Mn$_{2}$RhAuSb$_{2}$ in No. 115 by BEEF-vdW → spin polarisation in the vicinity of the Fermi level 31.85 %, highest spin magnetic moment among all atomic sites 3.979 Bohr magnetons, magneto-crystalline anisotropy energy per atom (positive values indicate an easy axis) -0.052 meV/atom, magnetocrystalline anisotropy energy density (positive for an easy axis) -0.394 MJ/m³, orbital magnetic moment of the most magnetic element 0.024 Bohr magnetons
L12 CrPt$_{3}$ in No. 221, (111)-oriented surface, 8.9 Å slab by DFT-PBEsol → spin polarisation in the vicinity of the Fermi level 41.24 %, highest spin magnetic moment among all atomic sites 3.019 Bohr magnetons
L12 MnPt$_{3}$, Si atom occupying a Pt lattice site, 1 of 24 replaced by DFT-PBEsol → spin polarisation in the vicinity of the Fermi level 41.67 %, total magnetization of the cell 33.85 Bohr magnetons, highest spin magnetic moment among all atomic sites 3.820 Bohr magnetons
Mn$_{4}$FeNi$_{5}$ in No. 123, (101)-oriented surface, 10.7 Å slab by DFT-HSE06 (remark: doubtful) → spin polarisation in the vicinity of the Fermi level 26.76 %
YFeIrSi2 in I-4m2, (100) surface, 6.0 Å film by DFT-PBEsol (remark: doubtful) → spin polarisation in the vicinity of the Fermi level -28.39 %
CoCuSn4, (11-20) film, about 9 Å thick ({110} on the underlying cubic axes), with Ag for the outermost Sn by DFT-PBEsol (remark: doubtful) → spin polarisation in the vicinity of the Fermi level -29.59 %
YbRu$_{2}$Ge$_{2}$ in No. 139, Fe atom occupying a Ru lattice site, 1 of 10 replaced by DFT-PBEsol → spin polarisation in the vicinity of the Fermi level -7.31 %, highest spin magnetic moment among all atomic sites 1.684 Bohr magnetons
Ni$_{3}$In in No. 194, Au atom occupying a Ni lattice site, 1 of 18 replaced by MS1 (remark: doubtful) → spin polarisation in the vicinity of the Fermi level -36.49 %, total magnetization of the cell 7.483 Bohr magnetons
CoPt3 in I4/mmm, (100) surface, 5.7 Å film by DFT-r2SCAN (remark: doubtful) → spin polarisation in the vicinity of the Fermi level -33.19 %
Ba$_{3}$Hf$_{2}$VO$_{9}$ in No. 164, neutral missing O atom (next to 2 Hf), 30 atoms/cell by DFT-r2SCAN → spin polarisation in the vicinity of the Fermi level 98.31 %, total magnetization of the cell 4 Bohr magnetons, highest spin magnetic moment among all atomic sites 1.378 Bohr magnetons
CoNi$_{2}$ in No. 141, (001)-oriented surface, 5.2 Å slab by BEEF-vdW (remark: doubtful) → spin polarisation in the vicinity of the Fermi level -79.42 %
HfCo$_{5}$ in No. 216, neutral Co-on-Hf antisite, 24 atoms/cell by HISS (remark: doubtful: the run may have ended in a false, metastable or unconverged electronic or spin state) → spin polarisation in the vicinity of the Fermi level -16.84 %, total magnetization of the cell 37.1 Bohr magnetons, highest spin magnetic moment among all atomic sites 2.389 Bohr magnetons
VTlF$_{2}$ in No. 166, (11-20)-oriented surface, 8.2 Å slab by DFT-HSE06 → spin polarisation in the vicinity of the Fermi level 4.93 %, highest spin magnetic moment among all atomic sites 2.441 Bohr magnetons
TiIrCoAl in No. 99, neutral missing Co atom, 32 atoms/cell by DFT-r2SCAN → spin polarisation in the vicinity of the Fermi level 59.37 %, highest spin magnetic moment among all atomic sites 1.286 Bohr magnetons
YPt$_{2}$Ni$_{3}$ in No. 191 by HISS (remark: doubtful) → spin polarisation in the vicinity of the Fermi level -29.05 %, highest spin magnetic moment among all atomic sites 0.680 Bohr magnetons
americium trichloride in No. 176, neutral Li at an interstitial site, 24 atoms/cell by DFT-r2SCAN (remark: doubtful) → spin polarisation in the vicinity of the Fermi level 100 %
Sr$_{2}$LaMn$_{2}$O$_{7}$ in No. 107, neutral missing La atom, 48 atoms/cell by DFT-PBEsol → spin polarisation in the vicinity of the Fermi level 89.54 %, total magnetization of the cell 25 Bohr magnetons, highest spin magnetic moment among all atomic sites 2.615 Bohr magnetons
Mg2Eu, (10-10) film, about 11 Å thick, with Y for the outermost Eu by DFT-PBEsol → spin polarisation in the vicinity of the Fermi level 22.53 %, highest spin magnetic moment among all atomic sites 6.995 Bohr magnetons
CoNi2Cu2Al5 in P4mm, (110) surface, 8.2 Å film by DFT-HSE06 (remark: doubtful) → spin polarisation in the vicinity of the Fermi level 9.59 %
Co$_{2}$PdNi in No. 156 by DFT-r2SCAN → spin polarisation in the vicinity of the Fermi level -64.80 %, highest spin magnetic moment among all atomic sites 2.063 Bohr magnetons
elpasolite Rb$_{2}$NaTiF$_{6}$, S atom occupying a F lattice site, 1 of 24 replaced by r2SCAN+D3(BJ) → spin polarisation in the vicinity of the Fermi level 42.28 %, total magnetization of the cell 2.881 Bohr magnetons, highest spin magnetic moment among all atomic sites 0.757 Bohr magnetons
SrCaCoMoO$_{6}$ in No. 82 by DFT-r2SCAN (remark: doubtful: two programs disagree under PBEsol) → spin polarisation in the vicinity of the Fermi level -97.15 %
Mg$_{2}$MnPd$_{3}$ in No. 164, (10-10)-oriented surface, 11.4 Å slab by DFT-r2SCAN (remark: not the ground state; doubtful) → spin polarisation in the vicinity of the Fermi level -8.18 %
Ru2CoAl3 in P4/mmm, (101) surface, 8.4 Å film by DFT-HSE06 → spin polarisation in the vicinity of the Fermi level 11.28 %, highest spin magnetic moment among all atomic sites 1.656 Bohr magnetons
Mn$_{6}$Ga$_{5}$Al in No. 65, (010)-oriented surface, 17.1 Å slab by DFT-HSE06 (remark: doubtful) → spin polarisation in the vicinity of the Fermi level -29.34 %
Hf$_{2}$TaS$_{4}$Te$_{2}$ in No. 156, vanadium atom occupying a Ta lattice site, 1 of 4 replaced by rVV10 → spin polarisation in the vicinity of the Fermi level 8.81 %
Mg$_{4}$FeRh$_{5}$ in No. 123, Pt atom occupying a Rh lattice site (site 2 of 3), 5% Pt substitution by DFT-r2SCAN → spin polarisation in the vicinity of the Fermi level -3.32 %, total magnetization of the cell 18.34 Bohr magnetons, highest spin magnetic moment among all atomic sites 3.416 Bohr magnetons
Fe$_{5}$Ga in No. 12, (100)-oriented surface, 3.4 Å slab by DFT-PBEsol (remark: doubtful) → spin polarisation in the vicinity of the Fermi level -50.57 %
TiNbCo$_{6}$ in No. 187, neutral missing Co atom (site 1 of 2), 24 atoms/cell by DFT-r2SCAN → spin polarisation in the vicinity of the Fermi level -65.50 %, total magnetization of the cell 12.94 Bohr magnetons, highest spin magnetic moment among all atomic sites 1.208 Bohr magnetons
Ti$_{4}$Al$_{3}$, (0001)-oriented film, approximately 11 Å thick, with Ga on the outermost Al sites by DFT-r2SCAN (remark: doubtful) → spin polarisation in the vicinity of the Fermi level 9.06 %, highest spin magnetic moment among all atomic sites 1.190 Bohr magnetons
Nb2WVS8 in Pmm2, neutral V-on-Nb antisite (site 2 of 2), 24-atom cell by r2SCAN+D3(BJ) (remark: doubtful) → spin polarisation in the vicinity of the Fermi level -33.67 %
Sr$_{4}$MoVO$_{8}$ in No. 65, neutral missing Sr atom (site 2 of 2), 28 atoms/cell by DFT-PBEsol (remark: doubtful) → spin polarisation in the vicinity of the Fermi level 45.37 %, total magnetization of the cell 2.338 Bohr magnetons